First-principles data

PET-OMat-S (machine-learned potential) predicts that trigonal MgCdZnO3 (P3m1) (ε_biax = -2% in the (0001) plane) has a ΔE vs. the undeformed cell of 7.874 meV per atom and an average in-plane stress (σ_xx + σ_yy)/2 (tensile > 0) of -5.844 GPa. LDA gives monoclinic In3BAs4 (Pm) (uniaxial strain ∥ [010]: +4.5%, transverse dimensions constant) a ΔE vs. the undeformed cell of 13.97 meV per atom and an axial stress under uniaxial loading (tensile positive) of 4.067 GPa. Tersoff (force field) gives Ge9Si (R3m) (+1.2% biaxial strain in the (0001) plane) a ΔE vs. the undeformed cell of 3.674 meV per atom and an average in-plane stress (σ_xx + σ_yy)/2 (tensile > 0) of 2.153 GPa. LDA predicts that cubic perovskite cesium calcium chloride (Pm-3m) (ε_biax = -1.5% in the (110) plane) has a ΔE vs. the undeformed cell of 2.575 meV per atom and an average in-plane stress (σ_xx + σ_yy)/2 (tensile > 0) of -0.982 GPa. Tersoff (force field) predicts that orthorhombic ordered Si0.5Ge0.5 (Pmna) (ε_biax = -2% in the (001) plane) has a ΔE vs. the undeformed cell of 8.157 meV per atom and an average in-plane stress (σ_xx + σ_yy)/2 (tensile > 0) of -3.120 GPa. SevenNet-0 (machine-learned potential) gives rhombohedral WCu (R-3m) (ε_biax = -0.75% in the (0001) plane) a ΔE vs. the undeformed cell of 5.631 meV per atom and an average in-plane stress (σ_xx + σ_yy)/2 (tensile > 0) of -8.511 GPa. MACE-MPA-0 (machine-learned potential) gives monoclinic TaNbAsP (Pc) (ε_biax = +1.6% in the (010) plane) a ΔE vs. the undeformed cell of 10.31 meV per atom and an average in-plane stress (σ_xx + σ_yy)/2 (tensile > 0) of 5.956 GPa. PET-OMat-S (machine-learned potential) predicts that orthorhombic PbSiGe6 (Amm2) (under uniaxial strain of +1.6% in the [010] direction) has a ΔE vs. the undeformed cell of 1.716 meV per atom and an axial stress under uniaxial loading (tensile positive) of 1.308 GPa. PBEsol predicts that cubic Mo6PtAl (Pm-3) (under uniaxial strain of +1% in the [001] direction) has a ΔE vs. the undeformed cell of 1.981 meV per atom and an axial stress under uniaxial loading (tensile positive) of 4.362 GPa. PET-OMAD-S (machine-learned potential) gives CdZn5SeTe5 (P3m1) (+2.4% biaxial strain in the (11-20) plane) a ΔE vs. the undeformed cell of 8.727 meV per atom and an average in-plane stress (σ_xx + σ_yy)/2 (tensile > 0) of 2.045 GPa. SevenNet-l3i5 (machine-learned potential) gives orthorhombic Ba2SrTi3O9 (Amm2) (ε_biax = -0.5% in the (001) plane) a ΔE vs. the undeformed cell of 0.628 meV per atom and an average in-plane stress (σ_xx + σ_yy)/2 (tensile > 0) of -1.544 GPa. PBEsol predicts that cubic ordered AlP0.25As0.75 (P-43m) (under uniaxial strain of -2% in the [001] direction) has a ΔE vs. the undeformed cell of 2.035 meV per atom and an axial stress under uniaxial loading (tensile positive) of -1.404 GPa. PBEsol gives tetragonal ordered In0.8Al0.2As (I-4m2) (under uniaxial strain of -2.4% in the [100] direction) a ΔE vs. the undeformed cell of 3.987 meV per atom and an axial stress under uniaxial loading (tensile positive) of -1.946 GPa. PET-OMat-S (machine-learned potential) predicts that monoclinic YSc4InN6 (Cm) (applied [010]–[001] shear of +2.4%) has a ΔE vs. the undeformed cell of 2.769 meV per atom and a stress in shear of 2.983 GPa. PET-OMAD-S (machine-learned potential) predicts that orthorhombic Sn3GeSi2N8 (Imm2) (ε_biax = -2.4% in the (010) plane) has a ΔE vs. the undeformed cell of 19.88 meV per atom and an average in-plane stress (σ_xx + σ_yy)/2 (tensile > 0) of -11.89 GPa. PET-OMat-S (machine-learned potential) predicts that γ-Cu5Zn8 (ε_biax = -1% in the (001) plane) has a ΔE vs. the undeformed cell of 1.481 meV per atom and an average in-plane stress (σ_xx + σ_yy)/2 (tensile > 0) of -1.759 GPa. PET-OMat-S+D3(BJ) (machine-learned potential) gives alpha-copper indium diselenide (ε_biax = +0.75% in the (001) plane) a ΔE vs. the undeformed cell of 0.440 meV per atom and an average in-plane stress (σ_xx + σ_yy)/2 (tensile > 0) of 0.379 GPa. PBEsol predicts that tetragonal ordered Mg0.2Hg0.8S (I-4) (under uniaxial strain of +1.5% in the [110] direction) has a ΔE vs. the undeformed cell of 0.606 meV per atom and an axial stress under uniaxial loading (tensile positive) of 0.542 GPa. PET-MAD-S 1.6 (machine-learned potential) predicts that hexagonal HfCd2 (P63/mmc) (ε_biax = -2% in the (0001) plane) has a ΔE vs. the undeformed cell of 12.05 meV per atom and an average in-plane stress (σ_xx + σ_yy)/2 (tensile > 0) of -4.867 GPa. GFN1-xTB (tight binding) gives wurtzite copper iodide (under uniaxial strain of +3% in the [0001] direction) a ΔE vs. the undeformed cell of 5.583 meV per atom and an axial stress under uniaxial loading (tensile positive) of 2.029 GPa. PET-MAD-S 1.6 (machine-learned potential) predicts that LaYAl2O6 (R32) (+1% biaxial strain in the (0001) plane) has a ΔE vs. the undeformed cell of 2.911 meV per atom and an average in-plane stress (σ_xx + σ_yy)/2 (tensile > 0) of 4.402 GPa. PBEsol predicts that tetragonal TiNbN2 (P4/mmm) (under uniaxial strain of +0.8% in the [001] direction) has a ΔE vs. the undeformed cell of 1.036 meV per atom and an axial stress under uniaxial loading (tensile positive) of 4.755 GPa. SevenNet-l3i5 (machine-learned potential) gives rhombohedral HfZnO3 (R32) (under uniaxial strain of +0.75% in the [0001] direction) a ΔE vs. the undeformed cell of 0.325 meV per atom and an axial stress under uniaxial loading (tensile positive) of 1.159 GPa. PBE gives rhombohedral Cs2Al2SO3 (R-3m) ((0001) in-plane biaxial strain of +1.5%, no out-of-plane cell relaxation) a ΔE vs. the undeformed cell of 5.700 meV per atom and an average in-plane stress (σ_xx + σ_yy)/2 (tensile > 0) of 2.970 GPa.